DFT (r2SCAN) predicts that orthorhombic CaCu2 (space group Imma) has a plasma frequency ω_p of 4.99 eV, a root-mean-square Fermi velocity of 7.05 ×10⁵ m/s, a ρ_0 × λ of 14.4 ×10⁻¹⁶ Ω m², a lowest free-carrier plasma energy of 4.47 eV, an ω_p,max of 5.55 eV and a ρλ along the most favorable axis of 11.7 ×10⁻¹⁶ Ω m².
DFT (r2SCAN) gives orthorhombic Pt3SnBi2 (space group Cmcm) a plasma frequency ω_p of 4.81 eV, a root-mean-square Fermi velocity of 6.85 ×10⁵ m/s, a ρ_0 × λ of 15.5 ×10⁻¹⁶ Ω m², a lowest free-carrier plasma energy of 4.74 eV, an ω_p,max of 4.87 eV and a ρλ along the most favorable axis of 14.9 ×10⁻¹⁶ Ω m².